First-principles data

ωB97X-D3(BJ) run on gaseous NOI, name: iodooxonitrogen finished: zero-point energy = 0.167 eV
transition-state theory on r2SCAN+rVV10 run on clean ruthenium (0001) surface, tricarbonyl(trimethylenemethane)ruthenium adsorbed on a full inhibitor layer of butanal (bound by butanal → C4H7O* + ½ H2; 3.8 per nm²), less one molecule per cell,, 1.57 nm² supercell (remark: not checked against measurements; with estimated vibrations) finished: Arrhenius activation energy of molecular desorption (250 °C) = 0.53 eV, log10 of the prefactor of molecular desorption in s⁻¹ (250 °C) = 17.6, log10 of the rate constant of molecular desorption in s⁻¹ (150 °C) = 11.2, log10 of the rate constant of molecular desorption in s⁻¹ (250 °C) = 12.4
HSE06 on r2SCAN+rVV10 geometries run on t-Hf₀.₅Zr₀.₅O₂ (001) slab in vacuum (P42/nmc, 6 cation layers), orientation given in the axes of a 3.6 × 3.6 × 5.2 Å cell, Hf planes alternating with Zr planes, 1 NH₃ per surface, in-plane cell area 26 Å² (remark: not checked against measurements; the film left that phase as it relaxed, and what it became depends on the search) finished: excess energy per surface area (mean of both faces, relative to the crystal and free NH3 at 0 K) = 0.400 J/m², energy relative to the bulk monoclinic (P21/c) phase and free NH3 at 0 K = 231.1 meV per cation, energy change from the bare film (per NH3 taken up, negative if favorable) = -1.437 eV
ωB97X-D3(BJ) run on gaseous OsCp2, name: bis(cyclopentadienyl)osmium finished: Hirshfeld charge on the Os atom = 0.10 e, Hirshfeld charge on each cyclopentadienyl ligand = -0.05 e
rev-vdW-DF2//r2SCAN+rVV10 run on a-SiO₂ surface, OH coverage 4.1 nm⁻², reaction O-H* + SiH3(NSi2H6) → O-SiH2(NSi2H6)* + H2 (first ligand exchange), 1.45 nm² surface cell (remark: r2SCAN+rVV10 missed its lab check on barriers; one patch of a glass that a learned potential made) finished: activation barrier (from the adsorbed state) = 1.45 eV, transition-state energy (relative to the separated reactants) = 0.78 eV, reverse barrier (from the adsorbed products) = 2.13 eV, overall barrier (largest rise from any state to a later one, desorption included) = 1.45 eV
GGA-PBEsol run on polar orthorhombic (Pca21) Hf0.5Zr0.5O2 with In on 12.5% of the cation sites and compensating vacancies on 3.12% of the O sites, stress-free, one quasi-random Hf14Zr14In4O62 cell, uniform polarization reversal with oxygen crossing the cation planes, through Pbcm (remark: not checked against measurements) finished: switching barrier = 172.0 meV per formula unit, energy of the reversed state relative to the start, with the dopants left in place = 19.4 meV per formula unit, spontaneous polarization (half the charge switched along c) = 71.0 μC/cm²
r2SCAN meta-GGA run on N occupying the oxygen site in amorphous 2:2:1 In-Ga-Zn oxide, O site with Ga–O = 1.84 Å, Zn–O = 2.02 Å and In–O = 2.09 Å before defect formation (remark: a learned potential made the glass; not checked against measurements, and a related check on crystals missed; a single hole may be bound too weakly; one site in one model) finished: effective correlation energy U = 0.86 eV
r2SCAN+rVV10 run on tetragonal (P42/nmc) ZrO2 with Sr on 3.12% of the cation sites and compensating vacancies on 1.56% of the O sites, clamped to the polar phase's (111) plane at -3% biaxial strain, in its own lowest orientation, one quasi-random Zr31SrO63 cell (remark: not checked against measurements; the tetragonal cell is distorted, and is tetragonal only on average) finished: calculated band gap (counting any defect levels) = 4.43 eV
PBEsol on HSE06 geometries run on monoclinic zirconium dioxide in P2₁/c, C-on-O substitution (C_O), charge -1, spin 1/2, on the O site with 4 Zr at a mean 2.21 Å, about C1 symmetry, nucleus: O with 4 Zr at 2.14 to 2.28 Å, 2.68 Å from the atom with the most spin (remark: this charge is never the stable one) finished: isotropic ¹⁷O hyperfine coupling a = -4.06 MHz, axial ¹⁷O hyperfine coupling b (A∥ = a + 2b) = -4.75 MHz, quadrupole coupling eQVzz/h of ¹⁷O = -0.85 MHz, net spin on the atom (in its Voronoi cell) = 0.028 electrons
r2SCAN meta-GGA run on amorphous 5:1:3 indium-gallium-zinc oxide, In atom (bonded to 6 O; 3.62 Å from the defect) at interstitial H (charge +1; as a hydroxyl; nearest metals Zn at 2.3 Å, Zn at 2.6 Å, In at 2.6 Å, In at 2.6 Å and Ga at 2.8 Å) (remark: not checked against measurements; a learned potential made the glass; without the cell's charged background, about 0.2 eV higher per unit of positive charge; with the core hole its sign may differ) finished: initial-state In 1s binding-energy shift (relative to its element's mean in the defect-free film) = -0.04 eV, initial-state In 1s binding-energy shift (relative to the same atom without the defect) = 0.04 eV
HSE06 hybrid DFT run on 4H-silicon carbide, C vacancy next to the C vacancy (V_C–V_C), most stable configuration of each charge state (remark: not checked against measurements) finished: relaxation volume (charge +2, Fermi level at the valence band top) = -2.1 Å³, relaxation volume (charge +2, Fermi level at the conduction band bottom) = -1.4 Å³, slope of the formation energy with tensile biaxial strain in the (001) plane (charge +2, Fermi level at the valence band top) = 239 meV/%, slope of the formation energy with tensile strain under uniaxial stress along [100] (charge +2, Fermi level at the valence band top, minimum over orientations) = 40 meV/%, slope of the formation energy with tensile strain under uniaxial stress along [100] (charge +2, Fermi level at the valence band top, maximum over orientations) = 121 meV/%
RPBE run on As substituting for Si at the coherent interface of C54 TiSi2(001) with O-terminated α-quartz SiO2(0001), one solute atom per 0.59 nm², matched at 1:1 surface cells, rotated by 0.1°, SiO2 strained by -2.9% and -3.4%, with a the shortest axis and c the longest (remark: not checked against measurements; an idealized interface, with no sites tried inside the SiO2) finished: segregation energy from a substitutional site in bulk TiSi2 (negative if bound) (most stable site) = -0.47 eV
HSE06 hybrid DFT run on cubic yttria, N-on-O substitution next to the O vacancy (N_O–V_O), most stable configuration of each charge state (remark: not checked against measurements) finished: lowest principal value of the elastic dipole (positive if it expands the crystal) (charge -1, Fermi level at the valence band top) = 3.4 eV, middle principal value of the elastic dipole (positive if it expands the crystal) (charge -1, Fermi level at the valence band top) = 4.6 eV, highest principal value of the elastic dipole (positive if it expands the crystal) (charge -1, Fermi level at the valence band top) = 6.7 eV
GGA-PBEsol run on wurtzite Al0.75Sc0.25N with Mg on 8.33% of the cation sites and Si on 8.33% of the cation sites, stress-free, one quasi-random Al28Sc12Si4Mg4N48 cell, single domain (remark: not checked against measurements) finished: piezoelectric constant e33 = 2.39 C/m², piezoelectric constant e31 = -0.73 C/m², piezoelectric constant e15 = -0.30 C/m², piezoelectric constant e31,f of a clamped film = -2.11 C/m²
scalar-relativistic PBE0 run on neutral Ne atom interacting with a neutral S atom in vacuum, lowest-energy electronic solution found, head-on encounter, energy as E_CM (remark: not checked against measurements) finished: distance of closest approach (at 1000 eV) = 0.358 Å, distance of closest approach (at 3000 eV) = 0.220 Å
r2SCAN+rVV10 run on Hf₀.₅Zr₀.₅O₂ with the monoclinic P21/c structure and dual cation substitution by Ga (12.5%) and Nb (12.5%), no applied stress, one SQS realization with cell contents Hf₁₂Zr₁₂Ga₄Nb₄O₆₄ finished: mean Bader charge of Ga = 2.02 e, mean Bader charge of Hf = 2.72 e, mean Bader charge of Zr = 2.68 e, mean Bader charge of Nb = 2.88 e, mean Bader charge of O = -1.32 e